Calculated properties

| Crystal | Symmetry | Case | Theory | Remark | Result |
|---|---|---|---|---|---|
| amorphous In-Ga-Zn-O (In:Ga:Zn = 2:1:1) | - | O atom (bonded to 3 In; 3.39 Å from the defect) at interstitial H (charge +1; as a hydroxyl; nearest metals Ga at 2.3 Å, In at 2.4 Å, Ga at 2.5 Å, Ga at 2.8 Å and In at 3.0 Å) | r²SCAN | not checked against measurements; a learned potential made the glass; without the cell's charged background, about 0.2 eV higher per unit of positive charge; with the core hole its sign may differ | initial-state O 1s binding-energy shift (relative to its element's mean in the defect-free film) -0.16 eV; initial-state O 1s binding-energy shift (relative to the same atom without the defect) 0.15 eV |
| dissociative attachment process e + LuI3 → I⁻ + LuI2 in the gas phase | - | - | ωB97M-V//ωB97X-D3(BJ) | not checked against measurements | thermochemical threshold energy at 0 K 0.80 eV |
| interstitial O in amorphous InGaZnO4 of low density (5.53 g/cm³) | - | at a site where it rests at charge 0 as a peroxide ion, with O bonded to Zn at 2.00 Å, Ga at 2.05 Å, In at 2.38 Å, and O bonded to Zn at 1.97 Å, Zn at 2.11 Å, Fermi level at the conduction band minimum, against ½O2 | DD-PBE0 | a learned potential made the glass; not checked against measurements, and a related check on crystals missed; one site in one model | formation energy (charge 0) 0.97 eV |
| clean Cu(111) surface | - | HfCl4 adsorbed on a full inhibitor layer of iodoethane (bound by EtI → C2H5* + I*; 2.7 per nm²), 1.48 nm² surface unit cell | transition-state theory on optB88-vdW//r2SCAN+rVV10 | not checked against measurements; the inhibitors move aside, over an unknown barrier; with estimated vibrations | Arrhenius activation energy of molecular desorption (250 °C) 0.45 eV; log10 of the rate constant of molecular desorption in s⁻¹ (150 °C) 11.5; log10 of the rate constant of molecular desorption in s⁻¹ (250 °C) 12.5 |
| first intermediate in the aqueous cleavage of the Ge-Ge bond of Ge(GeH3)(OH)2-GeH3 (a cluster model of germanium) by water | - | 3 further explicit waters, in pure water, associative path; at this point: adduct | ωB97M-V/SMD//B3LYP-D4 | - | Ge-Ge Wiberg bond order (bond to the leaving group) 0.93; intrinsic atomic orbital charge on the central Ge 0.93 e; intrinsic atomic orbital charge on the leaving Ge 0.24 e |
| Ag on Sn's site in free-standing monolayer SnO | - | - | dielectric-dependent range-separated hybrid r2SCAN | - | most stable charge with Fermi level in mid gap -1 e; highest stable charge 1 e; lowest stable charge -1 e |
| intermediate of the gas-phase reaction RuCp2 + Si(OH)3(Si(OH)3) → Ru(Si(OH)3)Cp + Si(OH)3(cyclo[CHCHCHCHCH]) | - | singlet, whose only reacting bonds are the old Ru-C and the new Ru-Si; second reactant: a molecular model of an oxygen vacancy, which is an Si-Si bond; surface modeled: silica | PW6B95-D3(BJ)//ωB97X-D3(BJ) | not checked against measurements | enthalpy at 298 K relative to the separated reactants 14.6 kJ/mol |
| HfO2 | Pca21 | interstitial H, charge 0, spin 1/2, about C1 symmetry, nucleus: Hf with 7 O at 2.04 to 2.32 Å and 1 H at 2.30 Å, 2.3 Å from the atom with the most spin | PBEsol on HSE06 geometries | hardly checked against measurements for such a metal; this charge is never the stable one; the electron may be partly the host's own; the orbital term is left out, and may be large; the isotropic part lacks core polarization | isotropic ¹⁷⁷Hf hyperfine coupling a -4.01 MHz; axial ¹⁷⁷Hf hyperfine coupling b (A∥ = a + 2b) 2.83 MHz |
| the reaction CH3CHCH* → CH2CHCH* + H* on Si-terminated MnP-type RhSi(011) (axes b < a < c) | - | - | optB88-vdW//rev-vdW-DF2 | the same calculation in rev-vdW-DF2 missed its lab check | activation barrier from the adsorbed reactant 0.95 eV |
| amorphous SiO2 between (111)-oriented platinum electrodes | - | the stack's interface 2 | GGA-PBEsol | one small model of the interface; the same calculation in HSE06 failed its lab check on electron barriers | hole barrier from the Fermi level to the oxide's VBM 2.29 eV |
| amorphous In-Ga-Zn-O (In:Ga:Zn = 1:1:2) | - | In atom (bonded to 5 O; 2.16 Å from the defect) at an O vacancy (charge 0; the missing O was bonded to 2 In and 2 Zn; nearest metals Zn at 1.7 Å, In at 2.2 Å, In at 2.6 Å, Zn at 3.0 Å and Ga at 3.1 Å) | LAK on r2SCAN geometries | such values missed their lab check, which had only other elements; a learned potential made the glass | quadrupole coupling C_Q of ¹¹⁵In -176 MHz |
| amorphous In-Ga-O with In:Ga = 1:5 | - | Ga atom (neighbours O at 1.87, 1.91, 2.00 and 2.09 Å; H at 1.59 Å; nearest metal Ga at 3.01 Å; 1.59 Å from the defect) at an O vacancy holding two H (charge 0; as two H on metals; the missing O was bonded to 1 In and 3 Ga; nearest metals Ga at 2.1 Å, Ga at 2.1 Å, In at 2.3 Å, Ga at 2.8 Å and In at 3.5 Å) | r²SCAN | not checked against measurements; a learned potential made the glass; with the core hole its sign may differ | initial-state Ga 1s binding-energy shift (relative to its element's mean in the defect-free film) -0.30 eV; initial-state Ga 1s binding-energy shift (relative to the same atom without the defect) -0.45 eV |
| amorphous In-Ga-O with In:Ga = 3:1 | - | In atom (neighbours O at 2.12, 2.28, 2.28, 2.33 and 2.42 Å; nearest metal Ga at 2.97 Å; 2.02 Å from the defect) with the most spin in its sphere at an O vacancy (charge +1; the missing O was bonded to 4 In; nearest metals In at 2.0 Å, In at 2.2 Å, In at 2.3 Å, In at 3.0 Å and Ga at 3.2 Å) | r²SCAN | not checked against measurements; a learned potential made the glass; it may ionize in a larger cell; this method's Ga and In couplings were 30 to 70% too small in two measured radicals; the isotropic part lacks core polarization; this form is never the stable one in HSE06 | isotropic ¹¹⁵In hyperfine coupling 5305 MHz; principal ¹¹⁵In hyperfine value (smallest in size) 5241 MHz; principal ¹¹⁵In hyperfine value (middle in size) 5243 MHz; principal ¹¹⁵In hyperfine value (largest in size) 5430 MHz |
| HCl adsorbed on Ge(111), with one H on each top Ge atom | - | coverage 0.80 per nm², intact | RPBE-D3//r2SCAN+rVV10 | not checked against measurements | adsorption energy (negative if bound) -0.15 eV |
| amorphous In-Ga-Zn-O (In:Ga:Zn = 4:2:3) | - | Zn atom (bonded to 4 O; 2.90 Å from the defect) at interstitial H (charge -1; as H on metal; nearest metals In at 1.7 Å, In at 2.1 Å, Zn at 2.9 Å, Ga at 3.0 Å and In at 3.1 Å) | r²SCAN | not checked against measurements; a learned potential made the glass; usually not the lowest form at this charge; without the cell's charged background, about 0.2 eV higher per unit of positive charge; with the core hole its sign may differ | initial-state Zn 1s binding-energy shift (relative to its element's mean in the defect-free film) 0.10 eV; initial-state Zn 1s binding-energy shift (relative to the same atom without the defect) -0.10 eV |
| amorphous In-Zn oxide (In:Zn = 1:3) | - | O atom (bonded to 2 In and 1 Zn; to 3 In and 1 Zn without the defect; 2.44 Å from the defect) at an O vacancy holding one H (charge +1; as H on metal; the missing O was bonded to 2 In and 1 Zn; nearest metals Zn at 1.8 Å, In at 2.1 Å, Zn at 2.7 Å, In at 2.7 Å and Zn at 2.9 Å) | r²SCAN | such values missed their lab check; a learned potential made the glass; includes a lasting rearrangement of the glass | quadrupole coupling C_Q of ¹⁷O 3.75 MHz; field-gradient asymmetry η 0.49 |
| Langmuir–Hinshelwood step MoO2Cl2* + H* → MoO2Cl* + HCl* on the (110) surface of Mo precovered with 5.3 H per nm² | - | 1.12 nm² surface supercell | optB88-vdW//rev-vdW-DF2 | the same calculation in rev-vdW-DF2 missed its lab check on clean surfaces' barriers; it may split as it lands; only an estimate, as no saddle converged | activation barrier from the separately adsorbed reactants 2.96 eV |
| bare Ru(0001) | - | reaction Ru(dmpd)2 → C14H21Ru* + H* (by C-H scission; Ru(dmpd)2 = bis(2,4-dimethylpentadienyl)ruthenium) at a full inhibitor layer of acetylacetone (enol) (bound by Hacac → C5H7O2* + ½ H2; 2.5 per nm²), 1.57 nm² cell, gas at 10 Pa | transition-state theory on r2SCAN+rVV10 | not checked against measurements; an unconfirmed saddle; the inhibitors move aside, over an unknown barrier; with estimated vibrations | Arrhenius activation energy of the reaction from the adsorbed state (250 °C) 1.07 eV; log10 of the prefactor of the reaction from the adsorbed state in s⁻¹ (250 °C) 12.3; log10 of the rate constant of the reaction from the adsorbed state in s⁻¹ (250 °C) 2.1; log10 of the reverse rate constant in s⁻¹ (250 °C) 8.7; log10 of the reaction probability per collision (250 °C) -9.8 |
| the reaction SiHOCH3* → SiOCH3* + H* on Si-terminated HfSi(210) (axes b < c < a) | - | - | harmonic transition-state theory on r2SCAN+rVV10//rev-vdW-DF2 | the same calculation in rev-vdW-DF2 missed its lab check on barriers | log10 of the forward rate constant in s⁻¹ (200 °C) 7.3; log10 of the forward rate constant in s⁻¹ (300 °C) 8.4; log10 of the forward rate constant in s⁻¹ (400 °C) 9.1; log10 of the backward rate constant in s⁻¹ (300 °C, per site at unit coverages) 11.1 |
| O vacancy in amorphous In–Ga–Zn–O with a cation ratio In:Ga:Zn of 2:3:1 | - | mean over O sites coordinated by 1 In and 2 Ga | r²SCAN | a learned potential made the glass; not checked against measurements | energy relative to the average O site (charge +2) 0.09 eV |
| wurtzite GaN with B on 8.33% of the cation sites | - | stress-free, one quasi-random Ga44B4N48 cell, uniform polarization reversal through the layered hexagonal structure | r2SCAN+rVV10 | - | spontaneous polarization (half the charge switched along c) 138.3 μC/cm²; mean travel of the anions relative to the cations 1.253 Å; effective charge of an anion over its travel -2.97 e |
| AlN(10-10) (clean surface) | - | C atom (in CH3Ga; bonded to 3 H and Ga) of reacted GaMe3 (split into CH3Ga (on Al and N) and 2 × CH3 (on Al)), surface coverage 1.08 nm⁻² | PBEsol ΔSCF on r2SCAN+rVV10 geometries | not checked against measurements; other products may be lower | core-level C 1s binding-energy shift (relative to C bonded to 3 H and Ga in gaseous GaMe3) -0.10 eV |
| RuAl(110) (clean surface) | - | surface Ru atom (bonded to 6 Al and 4 Ru, and to W of the adsorbate; 0.4 Å below the adsorbate-free surface's top heavy atom) beside intact adsorbed WF6, surface coverage 1.00 nm⁻² | r2SCAN ΔSCF on r2SCAN+rVV10 geometries | its lab check passed, but had no case like this; partly dissociated, with a bond stretched by over 18%; at best metastable, as a reacted form is lower | core-level Ru 3d5/2 binding-energy shift (relative to the substrate's own line) 0.50 eV; initial-state part of the Ru 3d5/2 shift (relative to the substrate's own line) 0.38 eV; final-state (screening) part of the Ru 3d5/2 shift (relative to the substrate's own line) 0.12 eV |
| wurtzite Al0.67Sc0.33N with La on 4.17% of the cation sites | - | stress-free, one quasi-random Al30Sc16La2N48 cell | r2SCAN+rVV10 | not checked against measurements | lattice constant a 3.297 Å; lattice constant c 5.040 Å |
| tetragonal Mo2N | I41/amd, no. 141 | Si diffusion via vacancies, substituting for Mo, as a complex with a vacant Mo site | optB86b-vdW on r2SCAN geometries | not checked against measurements; the host's order may not be its lowest; the perfect host can distort, which makes this less sure; activation energies built on it missed their lab check | migration barrier (in all three dimensions) 2.31 eV; top of the highest hop in which the guest moves (above the lowest guest-vacancy pair) 2.31 eV |
| appearance of Cl⁺ from gaseous BCl3 under electron impact (co-products: BCl2 + 2 e⁻) | - | - | CCSD(T)//ωB97X-D3(BJ) | not checked against measurements | thermochemical threshold energy at 0 K 17.94 eV |
| clean Rh(111) surface | - | Si atom (in CH3Cl2Si; bonded to C and 2 Cl, and to Rh of the surface) of reacted SiMeCl3 (split into CH3Cl2Si (on Rh) and Cl (on Rh)), surface coverage 1.01 nm⁻² | RPBE ΔSCF on r2SCAN+rVV10 geometries | not checked against measurements; other products may be lower | core-level Si 2p3/2 binding-energy shift (relative to Si bonded to C and 3 Cl in gaseous SiMeCl3, after adding the adsorbate-free surface's work function) -3.10 eV |
| gas-phase reaction Si(CH3)2(N(CH3)2)2 + Si(OH)(CH3)(OSiH3)2 → Si(CH3)(OSiH3)2(OSi(CH3)2(N(CH3)2)) + HN(CH3)2 | - | second reactant: a molecular model of a silanol beside a methyl; surface modeled: a low-k organosilicate | ωB97X-D3(BJ) | - | activation entropy at 298 K and 1 bar (from separated reactants, singlet path) -236.3 J/(mol K); zero-point contribution to the activation enthalpy (from separated reactants, singlet path) 15.7 kJ/mol |
| gas-phase dissociative ionization e⁻ + BH2(OiPr) → BH2⁺ + OiPr + 2 e⁻ | - | - | ωB97M-V//ωB97X-D3(BJ) | not checked against measurements | thermochemical threshold energy at 0 K 14.25 eV |
| gas-phase dissociation GeMeBr⁺ → GeMe⁺ + Br | - | - | ωB97M-V//ωB97X-D3(BJ) | not checked against measurements | dissociation energy at 0 K 1.73 eV |
| bare anatase TiO2(101) | - | Si atom (in C3H9Si; bonded to 3 C, and to O of the surface) of reacted SiMe3Cl (split into C3H9Si (on O) and Cl (on Ti)), coverage 0.86 per nm² | HSE06 ΔSCF on r2SCAN+rVV10 geometries | not checked against measurements; other products may be lower | core-level Si 2p3/2 binding-energy shift (relative to Si bonded to 3 C and Cl in gaseous SiMe3Cl) -0.60 eV |
| near-interfacial C-site Si in the SiO2/4H-SiC(1-100) system | - | 0.2 Å into the amorphous SiO2 from interface 1, at a site bonded to 1 O + 3 Si, Fermi level at the VBM of 4H-SiC, against Si and graphite | HISS | one site in one model; includes a wider rearrangement of the stack; not checked against measurements | formation energy (charge +2) -0.21 eV |